Computed values

* alpha-Ti in P6_3/mmc, #194: r²SCAN density of states within about 0.2 eV of the Fermi energy 0.839 states/eV per atom
* delafossite PdCoO2 in R-3m: DFT-LDA (remark: doubtful) density of states within about 0.2 eV of the Fermi energy 0.220 states/eV per atom
* cubic CaVO3 in Pm-3m, at 2.5 GPa: GGA-PBE density of states within about 0.2 eV of the Fermi energy 0.315 states/eV per atom, spin polarization around the Fermi energy 12.61 %, max. atomic spin moment ms 0.293 μ_B
* 3R-CaGe2 in R-3m, #166: WC density of states within about 0.2 eV of the Fermi energy 0.179 states/eV per atom, mean magnitude of the group velocity on the Fermi surface 4.573 10⁵ m/s